{"compound": "clean MgO(100)", "system": "C atom (bonded to 3 H and C; one of 4 alike) of intact adsorbed Zr(NEtMe)4, areal coverage of 0.71 per square nanometer", "method": "r2SCAN ΔSCF on r2SCAN+rVV10 geometries", "remark": "not checked against measurements", "core-level C 1s binding-energy shift (relative to C bonded to 3 H and C in gaseous Zr(NEtMe)4) [eV]": -0.82, "initial-state part of the C 1s shift (relative to C bonded to 3 H and C in gaseous Zr(NEtMe)4) [eV]": 0.12, "final-state (screening) part of the C 1s shift (relative to C bonded to 3 H and C in gaseous Zr(NEtMe)4) [eV]": -0.94}
{"compound": "Si(100)-(2×1):H,OH with one of each on every dimer and all OH along the same edge of the row", "system": "C atom (in C12H33HfN4; bonded to 2 H, N and C; C-N 1.45 Å, C-C 1.53 Å; one of 3 alike) of reacted Hf(NEtMe)4 (turned into C12H33HfN4 (with H from the slab, on O)), areal coverage of 0.42 per square nanometer", "method": "r2SCAN ΔSCF on r2SCAN+rVV10 geometries", "remark": "not checked against measurements; other products may be lower", "C 1s chemical shift referenced to the carbon atom bonded to 2 H, N and C in the free tetrakis(ethylmethylamido)hafnium molecule [eV]": -0.57, "initial-state part of the C 1s shift (relative to C bonded to 2 H, N and C in gaseous Hf(NEtMe)4) [eV]": 0.30, "final-state (screening) part of the C 1s shift (relative to C bonded to 2 H, N and C in gaseous Hf(NEtMe)4) [eV]": -0.87}
{"compound": "bare Mo(110) surface", "system": "C atom (in C4H4S; bonded to H, C and S, and to Mo of the surface) of reacted thiophene (rearranged), areal coverage of 0.89 per square nanometer", "method": "RPBE ΔSCF on r2SCAN+rVV10 geometries", "remark": "not checked against measurements; other products may be lower", "core-level C 1s binding-energy shift (relative to C bonded to H, C and S in gaseous thiophene, after adding the adsorbate-free surface's work function) [eV]": -2.17}
{"compound": "(-111)-oriented monoclinic HfO2 after surface hydroxylation (2.3 × 10¹⁴ terminal and 2.3 × 10¹⁴ bridging OH groups/cm²)", "system": "C atom (bonded to H, O and C, and to O of the surface) of intact adsorbed butanal, areal coverage of 0.76 per square nanometer", "method": "PBEsol ΔSCF on r2SCAN+rVV10 geometries", "remark": "not checked against measurements; a bond of the surface opens", "core-level C 1s binding-energy shift (relative to C bonded to H, O and C in gaseous butanal) [eV]": -1.38}
{"compound": "bare Ru(0001)", "system": "C atom (bonded to H, 2 C and Ru, and to Ru of the surface; one of 2 alike) of intact adsorbed (benzene)(1,3-cyclohexadiene)ruthenium, coverage 0.99 per nm²", "method": "PBEsol ΔSCF on r2SCAN+rVV10 geometries", "remark": "not checked against measurements; partly dissociated, with a bond stretched by over 18%; at best metastable, as a reacted form is lower", "core-level C 1s binding-energy shift (relative to C bonded to H, 2 C and Ru in gaseous Ru(C6H6)(chd), 1.41, 1.42 and 2.21 Å from its heavy neighbours, after adding the adsorbate-free surface's work function) [eV]": -0.88}
{"compound": "bare Cu(111) surface", "system": "C atom (bonded to 2 C and S) of intact adsorbed PhSH, areal coverage of 1.14 per square nanometer", "method": "r2SCAN ΔSCF on r2SCAN+rVV10 geometries", "remark": "not checked against measurements", "core-level C 1s binding-energy shift (relative to C bonded to 2 C and S in gaseous PhSH, after adding the adsorbate-free surface's work function) [eV]": -1.04, "initial-state part of the C 1s shift (relative to C bonded to 2 C and S in gaseous PhSH, after adding the adsorbate-free surface's work function) [eV]": 1.46, "final-state (screening) part of the C 1s shift (relative to C bonded to 2 C and S in gaseous PhSH, after adding the adsorbate-free surface's work function) [eV]": -2.50}
{"compound": "clean RuAl(110)", "system": "C atom (bonded to 2 H, C and S) of intact adsorbed EtSH, areal coverage of 1.00 per square nanometer", "method": "PBEsol ΔSCF on r2SCAN+rVV10 geometries", "remark": "not checked against measurements; at best metastable, as a reacted form is lower", "core-level C 1s binding-energy shift (relative to C bonded to 2 H, C and S in gaseous EtSH, after adding the adsorbate-free surface's work function) [eV]": -1.70}
{"compound": "α-cristobalite SiO2(101) with 4.9 single silanols per nm²", "system": "C atom (in C8H8O2Ru; bonded to H, 2 C and Ru; one of 4 alike) of the adsorbed product of the step Ru(chd)(CO)3 → Ru(chd)(CO)2* + CO (chd = 1,3-cyclohexadiene), coverage 0.61 per nm²", "method": "HSE06 ΔSCF on r2SCAN+rVV10 geometries", "remark": "not checked against measurements; the product may have lower forms", "core-level C 1s binding-energy shift (relative to C bonded to H, 2 C and Ru in gaseous Ru(chd)(CO)3, 1.43, 1.51 and 2.22 Å from its heavy neighbours) [eV]": -0.34}